With DFT-HSE06, we obtain for oxygen vacancy in amorphous indium–tin–zinc oxide (In:Sn:Zn atomic ratio 3:1:2) (mean over 3 sites with 3 In + 1 Zn around the O site, Fermi level at the conduction band minimum, against ½O2) (remark: a learned potential made the glass; not checked against measurements) a formation energy (charge +2) of 2.42 eV.
With PBE0-D3(BJ)//ωB97X-D3(BJ), we obtain for the gas-phase ion-pair formation e⁻ + MnEt(CO)5 → Mn(CO)5⁻ + C2H5⁺ + e⁻ (remark: not checked against measurements; the double hybrid and the other functionals disagree) a thermochemical threshold energy at 0 K of 7.26 eV.
With r2SCAN+rVV10, we obtain for the reaction La-O + NH3 → La-NH2 + H-O of one molecule with one La-O bond in La₂O₃ in the amorphous state (at one 2.34 Å bond picked as typical, with the attacked La bonded to 7 O, and the leaving O to 4 La at angles of 96°, 102° and 102° to the bond, with the molecule beside it, before it reacts) (remark: a learned potential made the glass; other bonds change too) a distance from the attacked La to the leaving O of 2.32 Å, a distance from the attacked La to the molecule's N of 3.54 Å, a distance from the molecule's N to the transferred H of 1.05 Å and a distance from the leaving O to the transferred H of 3.29 Å.
Calculations on the carbon–indium complex (C(O)–In(Hf)) in monoclinic hafnium oxide (charge 0, spin 1/2, on the O site with 3 Hf at a mean 2.08 Å, about C1 symmetry, nucleus: O with 2 Hf at 1.98 to 2.05 Å and 1 In at 2.16 Å, 2.78 Å from the atom with the most spin) with DD-PBE0 on HSE06 geometries yield an isotropic ¹⁷O hyperfine coupling a of -12.9 MHz, an axial ¹⁷O hyperfine coupling b (A∥ = a + 2b) of -2.77 MHz, a quadrupole coupling eQVzz/h of ¹⁷O of -1.03 MHz and a net spin on the atom (in its Voronoi cell) of 0.019 electrons.
With HSE06 on r2SCAN geometries, we obtain for an In atom (bonded to 6 O; 2.60 Å from the defect) at interstitial H (charge -1; as a hydroxyl; nearest metals In at 2.5 Å, In at 2.6 Å, In at 2.8 Å, In at 2.9 Å and In at 3.3 Å) in In₂O₃ in the amorphous state (remark: such values missed their lab check, which had only other elements; a learned potential made the glass; it may ionize in a larger cell; metals trap two of the electrons, and in HSE06 such forms are almost never as stable as charge +1) a quadrupole coupling C_Q of ¹¹⁵In of -217 MHz.
With r2SCAN+rVV10, we obtain for the reaction HF(g) → F(surface) + 1/2 H2(g) on initially bare ZrN(100), after adsorbing 4.8 F per nm² (0.84 nm² cell) (remark: not checked against measurements) a mean reaction energy (from zero up to this coverage) of -2.35 eV.
With optB88-vdW//rev-vdW-DF2, we obtain for the reaction 4 Al(CH3CH(CH2)CH3)3(g) + 9/2 [Cu(Me-amd)]2(g) → Cu9Al4(s) + 9 HMe-amd(g) + 12 CH3C(CH2)CH3(g) + 3/2 H2(g) (HMe-amd: N,N'-dimethylacetamidine, Me-amd: N,N'-dimethylacetamidinate) (remark: this method missed its lab check, putting depositions too far uphill) an electronic reaction energy of 0.61 eV, a reaction free energy with each gas at 1 bar (200 °C) of -11.55 eV, a reaction free energy with each gas at 1 bar (300 °C) of -13.89 eV and a reaction free energy with each gas at 1 bar (400 °C) of -16.22 eV.
With LAK on r2SCAN geometries, we obtain for chlorine-doped ZnSe (F-43m) with a dopant concentration of 3.4×10²⁰ atoms/cm³ (1.56% of the selenium replaced) (periodic array of neutral dopants, at the undoped r2SCAN lattice, no spin-orbit coupling) (remark: the same calculation in HSE06 missed its lab check) a Fermi level above the valence band edge of 3.055 eV, a rise of the absorption edge of 0.807 eV, an optical effective mass of the electrons of 0.323 m_e and a unscreened plasma energy of 1.21 eV.
With DFT-HSE06, we obtain for the carbon–lithium complex (C(O)–Liᵢ) in α-quartz silica in P3₂21 (charge 0, spin 1/2, about C1 symmetry, nucleus: Si with 3 O at 1.60 to 1.66 Å and 1 C at 1.86 Å, part of the defect, 1.86 Å from the atom with the most spin) a net spin on the atom (in its Voronoi cell) of 0.014 electrons, a net s spin on the atom (in its PAW sphere) of -0.005 electrons, a net p spin on the atom (in its PAW sphere) of -0.005 electrons and a net d spin on the atom (in its PAW sphere) of 0.007 electrons.
Calculations on chromium substituting for hafnium (Cr(Hf)) in HZO in Pc (polar orthorhombic phase, Hf and Zr in alternate (001) planes, charge +1, spin 1/2, about C1 symmetry, nucleus: O with 2 Zr at 2.12 to 2.39 Å, 1 Cr at 2.13 Å and 1 Hf at 2.26 Å, 2.13 Å from the atom with the most spin) with r2SCAN on HSE06 geometries (remark: may be spin-contaminated; in a test radical the isotropic part was over 25% off the all-electron value) yield an isotropic ¹⁷O hyperfine coupling a of -0.22 MHz and an axial ¹⁷O hyperfine coupling b (A∥ = a + 2b) of 1.86 MHz.
With DD-PBE0 on HSE06 geometries, we obtain for the beryllium–vacancy complex (Be(Al)–V(N)) in aluminum nitride (charge +1, spin 1/2, about Cs symmetry, nucleus: Al with 4 N at 1.88 to 1.91 Å, 3.0 Å from the atom with the most spin, mean of 2 alike) (remark: the sign means little, as η is near 1) a quadrupole coupling eQVzz/h of ²⁷Al of -2.72 MHz.
With DFT-PBEsol, we obtain for ruthenium grain-boundary diffusion along the CSL Σ5 (210)[001] symmetric tilt boundary in face-centred cubic iridium (remark: the same calculation in r2SCAN missed its lab check) an activation energy including any defect formation (along [001]) of 3.03 eV and an activation energy including any defect formation (along [1-20]) of 3.41 eV.
Calculations on an In atom (neighbours O at 2.07, 2.19, 2.22, 2.27 and 2.35 Å; H at 1.83 Å; nearest metal In at 3.12 Å; 1.83 Å from the defect) at interstitial H (charge -1; as H on metal; nearest metals In at 1.8 Å, In at 2.1 Å, In at 2.4 Å, Zn at 3.0 Å and Zn at 3.1 Å) in amorphous In-Zn oxide (In:Zn = 2:1) with HSE06 ΔSCF on r2SCAN geometries (remark: not checked against measurements; a learned potential made the glass; usually not the lowest form at this charge; without the cell's charged background, about 0.2 eV higher per unit of positive charge) yield a core-level In 3d binding-energy shift (relative to its element's mean in the defect-free film) of -0.48 eV.
With DFT-r2SCAN, we obtain for a Ga atom (bonded to 5 O; to 4 O without the defect; 3.01 Å from the defect) at an O vacancy holding two H (charge 0; as two H on metals; the missing O was bonded to 3 Ga; nearest metals Ga at 1.9 Å, Ga at 2.3 Å, Ga at 2.7 Å, Ga at 3.0 Å and Ga at 3.3 Å) in amorphous InGaO_x (In/Ga = 1/2) (remark: such values missed their lab check; a learned potential made the glass; includes a lasting rearrangement of the glass) a quadrupole coupling C_Q of ⁷¹Ga of 31.1 MHz and a field-gradient asymmetry η of 0.38.
With rev-vdW-DF2, we obtain for an ordered monolayer of the carboxylic acid C13H23F3O2 (R-COOH → RCOO* + ½ H2, R = 12,12,12-trifluorododecyl) on unmodified cobalt (0001) (3.17 molecules per nm², 1 per cell) (remark: this kind of calculation missed its lab check; such tilts were far too large) a tilt of the tails from the surface normal of 56 degrees.
With ωB97M-V/SMD//B3LYP-D4 with 12 explicit outer waters and a learned potential's vibrations, we obtain for the aqueous conversion of [Ca(C6H5O2)(H2O)5]⁺ (capped trigonal prismatic, singlet, ligand bound by 1 phenolic O and 1 phenolic OH, protonated at coordinated phenolic O) to [Ca(C6H5O2)(H2O)6]⁺ (dodecahedral, singlet, ligand bound by 1 phenolic O and 1 phenolic OH, protonated at coordinated phenolic O) (balanced by liquid water; ligand, in any protonation state: catecholate) (remark: not checked against measurements; unsure by about 10 kJ/mol) a standard Gibbs energy change at 25 °C of 6.0 kJ/mol.
Calculations on tantalum substituting for titanium (Ta(Ti)) in rutile titanium dioxide in P4₂/mnm (net spin 0 μB at charge +1 and 1 μB at charge 0) with DFT-HSE06 (remark: depends on the cell's size; such energies were too low in their lab check) yield a vertical photoionization energy (electron release from charge 0) of 1.18 eV.
With r2SCAN+rVV10 with HSE06 band edges, we obtain for Pt on Ge's site in Ge4Se3S in P-1 (an ordered alloy, on the 2i site with 1 S + 2 Se neighbours at a mean 2.53 Å) a zero phonon line (hole capture at charge -1) of 0.78 eV and a relaxation energy (hole capture at charge -1) of 0.41 eV.
With r2SCAN+rVV10, we obtain for a surface Ta atom (bonded to 10 Ta, and to Cl of the adsorbate; level with the adsorbate-free surface's top heavy atom; one of 4 alike) beside reacted SiH2Cl2 (split into SiH (on Ta), H (on Ta) and 2 × Cl (on Ta)) on Ta(110) (clean surface) (coverage 0.81 per nm²) (remark: other products may be lower) a shortest bond length Ta-Ta of 2.78 Å, a longest bond length Ta-Ta of 3.41 Å and a bond length Ta-Cl (to the adsorbate) of 2.54 Å.
With DFT-HSE06, we obtain for the boron–hydrogen complex (B(In)–Hᵢ) in indium phosphide (charge 0, spin 1/2, about C3v symmetry, nucleus: In with 4 P at 2.55 to 2.58 Å, 6.67 Å from the atom with the most spin, mean of 3 alike) (remark: this charge is never the stable one; the isotropic part lacks core polarization) an isotropic ¹¹⁵In hyperfine coupling a of 64.5 MHz and an axial ¹¹⁵In hyperfine coupling b (A∥ = a + 2b) of 3.70 MHz.
With harmonic transition-state theory on rev-vdW-DF2, we obtain for the reaction Ru(CH2CHCHCH2)(PhEt)* → Ru(PhEt)* + CH2CHCHCH2* on Ru(10-15) precovered with 11.8 H per nm² (1.69 nm² cell, PhEt: ethylbenzene) (remark: this method missed its lab check on clean surfaces' barriers; may be too fast, as any rise to the separated fragments isn't counted) a log10 of the reaction probability per collision from the gas (300 °C, if the layer doesn't block it) of 0.0.
With vdW-DF2, we obtain for RuCp2 adsorbed on bare Pd(111) (coverage 0.95 per nm², intact) (remark: partly dissociated, with a bond stretched by over 18%) a shortest bond from adsorbate Ru to surface Pd of 2.62 Å.
With r2SCAN ΔSCF on r2SCAN+rVV10 geometries, we obtain for an N atom (bonded to 2 C and Hf; N-C 1.45 Å, N-Hf 2.01 Å; one of 2 alike) of intact adsorbed Hf(NEtMe)4 on amorphous InGaZnO₄ bearing 6.9 OH groups per square nanometer (coverage 0.43 per nm²) (remark: its lab check passed, but had no case like this; one small patch, and a learned potential made the glass; the surface is metastable, as it has a lower form; at best metastable, as a reacted form is lower) a core-level N 1s binding energy (from the vacuum level of the adsorbate-free surface, calibrated to one measured line) of 402.55 eV.
Calculations on interstitial C near the nitrided SiO₂/4H-SiC(11-20) interface (2.3 Å into the 4H-SiC from interface 2, bonded to 1 C + 1 N + 1 Si at charge +2, bonded to 4 Si at charge -1, Fermi level at the VBM of 4H-SiC, against graphite) with DFT-HSE06 (remark: one site in one model; its depth differs with its charge; not checked against measurements) yield a formation energy (charge +2) of 3.44 eV.
With a mean-field microkinetic model on optB88-vdW//rev-vdW-DF2 (worse than guessing on published processes), we obtain for thermal ALD of TiAl on Al-terminated γ-TiAl(110) from Ti(N(CH3)2)2Cl2, then AlH3(N(CH3)3) (doses: 10 Pa for 2 s then 100 Pa for 10 s, with 5 s purges) (remark: this model missed its lab check; growth from the precursor alone may be false; the model has no sink for the precursor's carbon, so any that stays limits growth; some by-products' volatility is assumed; saturation is unsure, as dense layers rebuild the surface; no growth of TiAl, with solid TiN favoured; that may be false, as this functional puts deposition too far uphill; the co-reactant alone keeps depositing its own metal; not yet steady; a gap in growth may be false, as a full layer can jam in the model) a net Al growth per cycle (300 °C) of 0.038 atoms/nm².
With DFT-r2SCAN, we obtain for the carbon–antimony complex (C(Ge)–Sb(Ge)) in germanium (at the measured lattice, charge +1, C3v symmetry) a mean distance from C to 3 Ge neighbours (for the defect's C, 64-site cell, one k-point) of 2.104 Å and a net spin moment of 0 μB.
Calculations on Os on Si's site in Mo3Si in Pm-3n (rich limits set by the pure elements or spontaneous vacancies, ignoring other compounds) with optB86b-vdW on r2SCAN geometries (remark: not checked against measurements) yield a solution energy (Mo-rich, Os from bulk Os) of 0.52 eV and a solution energy (Si-rich, Os from bulk Os) of 1.74 eV.
Calculations on Hf/θ-TaN(0001) (single adatom, clean Ta-terminated surface) with r2SCAN+rVV10 (remark: this method missed its lab check on metal adatoms; the program warned about an electronic state; the slab's magnetism may be an artefact) yield an adsorption energy from the free atom (negative if bound) of -6.417 eV.
With DFT-HSE06, we obtain for O interstitial near the interface of noncrystalline SiO₂ on noncrystalline InGaZnO₄ (model 2) (6.3 Å into the amorphous InGaZnO4 from interface 2, bonded to 1 Ga + 1 In + 1 Zn at charge +2, bonded to 1 Ga + 1 In + 1 Zn at charge -2) (remark: one site in one model; the defect moves or rebonds away from this site; its depth differs with its charge) a net spin moment (charge state -2) of 0.00 μB, a length of the O atom's shortest bond, to Ga (charge state -2) of 1.851 Å and an intrinsic atomic orbital (IAO) charge of the O atom (charge state -2) of -0.96 e.
With RPBE on r2SCAN geometries, we obtain for vacancy-assisted scandium migration in cubic tungsten in Im-3m (on W's site, paired with a vacancy of W) (remark: the same calculation in r2SCAN missed its lab check on differences between solutes) an activation energy of diffusion with equilibrium vacancies of 4.84 eV and an activation energy of diffusion at a fixed vacancy concentration of 1.60 eV.
With r2SCAN+rVV10, we obtain for the band of the bend of OH bonded to two Al (the 3rd highest in wavenumber of 4 such; 2 modes per cell) at the reacting site before the step Ru(chd)(CO)3 → Ru(chd)(CO)2* + CO (chd = 1,3-cyclohexadiene) on hydroxyl-covered (0001) face of alpha-Al₂O₃ with 15.3 bridged OH groups/nm² (1.4 nm² cell) (remark: such values missed their lab check in r2SCAN+rVV10; less sure, as it couples to atoms that were held) a harmonic wavenumber (intensity-weighted mean) of 809 cm-1 and a harmonic wavenumber with D in place of H of 639 cm-1.
Calculations on an additional titanium atom in the amorphous Si₄O₅N₂ matrix (charge 0, mean over cells) with DD-PBE0 on r2SCAN geometries (remark: not checked against measurements; a learned potential made the glass; an electronic state is unsure) yield a barrier to migrate 10 Å from its lowest site of 2.98 eV.